the reaction NH3* + O* → NH2* + OH* on Si-terminated TaSi2(10-12) | harmonic transition-state theory on r²SCAN+rVV10//rev-vdW-DF2 (remark: the same calculation in rev-vdW-DF2 missed its lab check on barriers; the surface itself rearranges; the barrier may be too low, as DFT didn't follow the whole path) | log10 of the forward rate constant in s⁻¹ (200 °C, per site at unit coverages): 5.8 | log10 of the forward rate constant in s⁻¹ (300 °C, per site at unit coverages): 6.9 | log10 of the forward rate constant in s⁻¹ (400 °C, per site at unit coverages): 7.7
CH3CH(CH)NC(CH3)NCH(CH3)CH3* → CH3CH(CH)NC(CH3)NCH(CH2)CH3* + H* on Co(0001) | harmonic transition-state theory on rev-vdW-DF2 (remark: this method missed its lab check on barriers) | log10 of the forward rate constant in s⁻¹ (200 °C): 6.5 | log10 of the forward rate constant in s⁻¹ (300 °C): 7.6 | log10 of the forward rate constant in s⁻¹ (400 °C): 8.4 | log10 of the backward rate constant in s⁻¹ (300 °C, per site at unit coverages): 6.5
the reaction W(C2H5)F4* → WF4* + C2H5* on W(110) | harmonic transition-state theory on RPBE//rev-vdW-DF2 | log10 of the forward rate constant in s⁻¹ (200 °C): 8.1 | log10 of the forward rate constant in s⁻¹ (300 °C): 8.9 | log10 of the forward rate constant in s⁻¹ (400 °C): 9.4 | log10 of the backward rate constant in s⁻¹ (300 °C, per site at unit coverages): 2.5
step in which adsorbed CH3NCH2 and adsorbed O react to give adsorbed CH3NCH and adsorbed OH on Mo(110) | harmonic transition-state theory on r²SCAN+rVV10//rev-vdW-DF2 (remark: the same calculation in rev-vdW-DF2 missed its lab check on barriers; a lower path, on which other bonds change too, may exist) | log10 of the forward rate constant in s⁻¹ (200 °C, per site at unit coverages): -2.8 | log10 of the forward rate constant in s⁻¹ (300 °C, per site at unit coverages): -0.1 | log10 of the forward rate constant in s⁻¹ (400 °C, per site at unit coverages): 1.9 | log10 of the backward rate constant in s⁻¹ (300 °C, per site at unit coverages): 3.3
reaction Al(N(CH3)2)2(iPr-amd)* → Al(N(CH3)2)(iPr-amd)* + N(CH3)2* on Al-terminated θ-CuAl2(001), iPr-amd: N,N'-diisopropylacetamidinate | harmonic transition-state theory on rev-vdW-DF2 (remark: this method missed its lab check on barriers) | log10 of the forward rate constant in s⁻¹ (200 °C): 6.1 | log10 of the forward rate constant in s⁻¹ (300 °C): 7.3 | log10 of the forward rate constant in s⁻¹ (400 °C): 8.2 | log10 of the backward rate constant in s⁻¹ (300 °C, per site at unit coverages): 4.1 | log10 of the reaction probability per collision from the gas (300 °C): 0.0
reaction Ir(Cp)* → Ir* + (Cp)* on Ir(211) | harmonic transition-state theory on optB88-vdW//rev-vdW-DF2 (remark: the same calculation in rev-vdW-DF2 missed its lab check on barriers; no saddle, and the path may rise further) | log10 of the forward rate constant in s⁻¹ (200 °C): 7.6 | log10 of the forward rate constant in s⁻¹ (300 °C): 8.5 | log10 of the forward rate constant in s⁻¹ (400 °C): 9.2 | log10 of the backward rate constant in s⁻¹ (300 °C, per site at unit coverages): 8.8
the reaction Mo((CH3)3CNH)(NH2)* → Mo(NH2)* + (CH3)3CNH* on Mo/N-terminated β-Mo2N(001) | harmonic transition-state theory on RPBE//rev-vdW-DF2 (remark: the program warned about an electronic state) | log10 of the forward rate constant in s⁻¹ (200 °C): -0.2 | log10 of the forward rate constant in s⁻¹ (300 °C): 2.1 | log10 of the forward rate constant in s⁻¹ (400 °C): 3.7
the reaction BHN(C(CH3)(NCH3))(CH3)* → BN(C(CH3)(NCH3))(CH3)* + H* on Ru(10-15) | harmonic transition-state theory on rev-vdW-DF2 (remark: this method missed its lab check on barriers; a bond is so stretched that an adsorbate may be little more than its pieces) | log10 of the forward rate constant in s⁻¹ (200 °C): 12.5 | log10 of the forward rate constant in s⁻¹ (300 °C): 12.4 | log10 of the forward rate constant in s⁻¹ (400 °C): 12.4
SiH3SiH2* → SiH3* + SiH2* step on Si-terminated RhSi(011), MnP prototype, with b < a < c | harmonic transition-state theory on r²SCAN+rVV10//rev-vdW-DF2 (remark: the same calculation in rev-vdW-DF2 missed its lab check on barriers; an adsorbate has partly split; the saddle has no imaginary mode on a rigid slab; the saddle is mainly another motion than the bond's breaking) | log10 of the forward rate constant in s⁻¹ (200 °C): 7.5 | log10 of the forward rate constant in s⁻¹ (300 °C): 8.4 | log10 of the forward rate constant in s⁻¹ (400 °C): 9.1
CHC* → C2* + H* on Co/Si-terminated CoSi(100) | harmonic transition-state theory on rev-vdW-DF2 (remark: this method missed its lab check on barriers) | log10 of the forward rate constant in s⁻¹ (200 °C): 5.3 | log10 of the forward rate constant in s⁻¹ (300 °C): 6.6 | log10 of the forward rate constant in s⁻¹ (400 °C): 7.5 | log10 of the backward rate constant in s⁻¹ (300 °C, per site at unit coverages): 10.1
reaction between surface-bound Ta(CH3)3(NH2)Cl2 and one hydrogen adatom to give Ta(CH3)2(NH2)Cl2 and CH4, both adsorbed, on the N-terminated (10-11) face of epsilon-phase TaN | harmonic transition-state theory on optB88-vdW//rev-vdW-DF2 (remark: the same calculation in rev-vdW-DF2 missed its lab check on barriers; a bond is so stretched that an adsorbate may be little more than its pieces; a pose with a barely broken bond is lower; the barrier may be far too high, as the path may not begin at the reactant's lowest pose; the path may not begin at the reactant's pose) | log10 of the forward rate constant in s⁻¹ (200 °C, per site at unit coverages): -2.3 | log10 of the forward rate constant in s⁻¹ (300 °C, per site at unit coverages): 0.5 | log10 of the forward rate constant in s⁻¹ (400 °C, per site at unit coverages): 2.5
SiIN(C(CH3)(NCH(CH3)2))(CH(CH3)2)* → SiN(C(CH3)(NCH(CH3)2))(CH(CH3)2)* + I* on the Ni/Si-terminated NiSi(111) surface | harmonic transition-state theory on optB88-vdW//rev-vdW-DF2 (remark: the same calculation in rev-vdW-DF2 missed its lab check on barriers; the surface itself rearranges; the saddle has no imaginary mode on a rigid slab) | log10 of the forward rate constant in s⁻¹ (200 °C): 12.0 | log10 of the forward rate constant in s⁻¹ (300 °C): 12.3 | log10 of the forward rate constant in s⁻¹ (400 °C): 12.4
reaction CH3NH* → CH3N* + H* on Si-terminated ZrSi2(021) (axes c < a < b) | harmonic transition-state theory on rev-vdW-DF2 (remark: this method missed its lab check on barriers) | log10 of the forward rate constant in s⁻¹ (200 °C): 1.7 | log10 of the forward rate constant in s⁻¹ (300 °C): 3.7 | log10 of the forward rate constant in s⁻¹ (400 °C): 5.1 | log10 of the backward rate constant in s⁻¹ (300 °C, per site at unit coverages): 1.5
reaction cyclo[CH2CHCHCHCHCH]* → C6H6* + H* on Si-terminated hexagonal MoSi2(10-11) | harmonic transition-state theory on optB88-vdW//rev-vdW-DF2 (remark: the same calculation in rev-vdW-DF2 missed its lab check on barriers) | log10 of the forward rate constant in s⁻¹ (200 °C): 6.6 | log10 of the forward rate constant in s⁻¹ (300 °C): 8.1 | log10 of the forward rate constant in s⁻¹ (400 °C): 9.1 | log10 of the backward rate constant in s⁻¹ (300 °C, per site at unit coverages): -0.1
splitting of chemisorbed SiH2Cl into adsorbed SiH2 and a chlorine adatom on Si-terminated CoSi2(111) | harmonic transition-state theory on optB88-vdW//rev-vdW-DF2 (remark: the same calculation in rev-vdW-DF2 missed its lab check on barriers) | log10 of the forward rate constant in s⁻¹ (200 °C): 9.6 | log10 of the forward rate constant in s⁻¹ (300 °C): 10.1 | log10 of the forward rate constant in s⁻¹ (400 °C): 10.4 | log10 of the backward rate constant in s⁻¹ (300 °C, per site at unit coverages): 10.8
cleavage of CH2CCHCHCHCHCC* into CH2CCHCH* and CHCHCC* on PtSi(011) terminated by Si (axis convention b < a < c) | harmonic transition-state theory on optB88-vdW//rev-vdW-DF2 (remark: the same calculation in rev-vdW-DF2 missed its lab check on barriers; a much lower path may exist) | log10 of the forward rate constant in s⁻¹ (200 °C): -9.4 | log10 of the forward rate constant in s⁻¹ (300 °C): -5.6 | log10 of the forward rate constant in s⁻¹ (400 °C): -2.9 | log10 of the backward rate constant in s⁻¹ (300 °C, per site at unit coverages): -7.9